Computed values

Q: What does r²SCAN+rVV10 give for Pb substituting for Mg (site 5 of 7) in Mg14ZrAl in Amm2 (1 in 28)?
A: The substitution energy is -0.20 eV.

Q: What does HSEsol give for rhombohedral BaBiO3(11-20) in R-3 (9.3 Å film)?
A: The calculated band gap is 1.54 eV.

Q: What does r2SCAN give for AgAlSe2O8 in C2/m?
A: The formation energy is -1.19 eV/atom.

Q: What does WC give for A15 Nb3Ga?
A: The density of states within about 0.4 eV of the Fermi level is 1.275 states/eV per atom.

Task: estimate the N12-SX result for alpha-cristobalite SiO2(001) in P4_12_12 (10.6 Å film).
Answer: electron affinity 3.57 eV
Experimentally, SiO2 (amorphous) has an electron affinity of 0.9 eV (300 K, approximate).

Q: What does PBEsol give for O substituting for F (next to 1 Mn and 1 Ti) in Ti2MnF9 in P-3m1 (1 in 27)?
A: The substitution energy is 0.26 eV.

Task: estimate the HSE06 result for the neutral H_i defect in Eu2SO6 in C2/c (36-atom cell, from the pure elements) (remark: doubtful: it includes the strain energy of another functional's geometry).
Answer: formation energy 0.41 eV

Task: estimate the PBEsol result for RuCo8 in I4/mmm.
Answer: density 9.861 g/cm³, mean distance to the nearest neighbour 2.429 Å, lattice constant a 7.431 Å, lattice constant c 3.492 Å and mean distance from Co to its 12 nearest neighbours 2.471 Å

Task: estimate the HISS result for a (100) film of YMnSiN (about 7 Å thick (on the ordered crystal's own axes)).
Answer: largest spin moment on one atom 3.942 μB

Q: What does PBEsol give for Ni substituting for Cr (site 2 of 3) in Cr5B6 in Cmmm (1 in 20)?
A: The substitution energy is 0.92 eV.

Task: estimate the r2SCAN result for Zn2VO4 in Imma.
Answer: largest spin moment on one atom 0.876 μB

Task: estimate the PET-OMat-S (machine-learned potential) result for a neutral As vacancy (site 4 of 4) in Ga6NAs4Sb in Cm (36-atom cell, from the pure elements).
Answer: formation energy 2.16 eV

Task: estimate the HSE06 result for Pb substituting for Na (site 2 of 2) in Na2BiInSe4 in P2/m (12.5% Pb).
Answer: calculated widest gap near the Fermi level 1.028 eV and calculated gap between filled and empty levels 0.000 eV

Task: estimate the PBEsol result for SrB2PbS6 in P-1.
Answer: calculated band gap 0.47 eV

Q: What does N12-SX give for the (010) surface of Ga2AlP2Sb in Cm (6.0 Å film)?
A: The electron affinity is 4.67 eV.

Q: What does r2SCAN give for TiCu2 in Cmcm?
A: The formation energy is -0.12 eV/atom.

Task: estimate the HSE06 result for Ti2PdN(11-20) in R-3m (4.4 Å film) (remark: doubtful: it includes the strain energy of another functional's geometry).
Answer: surface energy 2.12 J/m2

Task: estimate the v2-sregTM result for a sheet of BSe in Fmm2 (4 layers).
Answer: calculated smallest direct gap 2.966 eV

Task: estimate the PBEsol+DMFT result for Ta6Nb(100) in C2/m (5.1 Å film).
Answer: calculated band gap 0.00 eV

Task: estimate the rev-vdW-DF2 result for the (110) surface of CaZn in Pm-3m (15.3 Å film) (remark: doubtful: it includes the strain energy of another functional's geometry).
Answer: surface energy 0.79 J/m2

Task: estimate the r2SCAN result for YScTe3 in P21/m.
Answer: hole mass (harmonic mean over directions) 0.394 m_e

Q: What does PBEsol give for Zn substituting for Au in RbKAuAs in Ama2 (1 in 8) (remark: doubtful)?
A: The net spin moment of the cell is 0.250 μB and the largest spin moment on one atom is 0.011 μB.

Task: estimate the PBEsol result for the Nb_V defect (6-fold site) in V7Ni6 in R-3m (1 in 28).
Answer: substitution energy 0.64 eV

Q: What does HSE06 give for the neutral V_Cl defect in CuIn2Se3Cl in P1 (35-atom cell, from the pure elements) (remark: doubtful: it includes the strain energy of another functional's geometry)?
A: The formation energy is 3.12 eV.

Task: estimate the r²SCAN+D3(BJ) result for the Se_I defect (site 2 of 5) in NbI5 in P2_1/c (1 in 20).
Answer: lattice constant a 10.68 Å, lattice constant b 6.372 Å, lattice constant c 14.05 Å, mean distance from the doped site to its nearest neighbour 2.300 Å and change in volume per atom -2.701 %

Task: estimate the r2SCAN result for AgCuTl2Cl6(100) in I4/mmm (10.3 Å film).
Answer: surface energy 0.24 J/m2

Task: estimate the r2SCAN result for PtNiCu3(110) in Imm2 (4.2 Å film).
Answer: work function 5.17 eV

Q: What does PBEsol give for the neutral V_Sn defect (6-fold site) in shandite-type Co3Sn2S2 (28-atom cell)?
A: The density of states within about 0.4 eV of the Fermi level is 0.549 states/eV per atom, the net spin moment of the cell is 0.000 μB and the largest spin moment on one atom is 0.000 μB.

Task: estimate the SG4 result for TaW2Mo3 in P4/mmm.
Answer: density of states within about 0.4 eV of the Fermi level 0.497 states/eV per atom

Q: What does r2SCAN give for Ca2Cu2PAs(11-20) in P-6m2 (6.1 Å film)?
A: The electron affinity is 3.55 eV.

Task: estimate the PBEsol result for the Y_Zr defect in Zr2Si in I4/mcm (6.25% Y).
Answer: density of states within about 0.4 eV of the Fermi level 0.679 states/eV per atom

Q: What does PBEsol give for Mn substituting for Cu in Sr2IrCuO6 in I4/m (1 in 5) (remark: not the ground state)?
A: The substitution energy is -3.24 eV.